Calculated properties

We ran r2SCAN+rVV10 on C14H12BClN2O2 (C2/m, #12) and found that its distance to the next valence band is 0.00 eV.
We ran r2SCAN+U on NaTlNpBr6 (P-31c) and found that its site moments (Np) is 2.99 μB.
We ran DFT-r2SCAN on Sc4CoNi2Pd (R-3m) and found that its quadrupole coupling size (Ni) is 1.31 MHz, its highest NQR line (Ni) is 0.653 MHz, its field gradient Vzz (Pd) is -1.99 ×10²¹ V/m², its field gradient's asymmetry (Pd) is 0.00, its quadrupole coupling size (Pd) is 31.7 MHz and its highest NQR line (Pd) is 9.52 MHz.
We ran DFT-r2SCAN on the lanthanum iridium carbide LaIrC2 (Amm2, #38) and found that its nearest neighbours (C–C) is 1.37 Å, its nearest neighbours (Ir–C) is 2.10 Å and its nearest neighbours (La–C) is 2.84 Å.